{"compound": "Zr4NbC5", "space_group": "R-3m", "method": "r2SCAN", "net moment [μB/atom]": 0.00}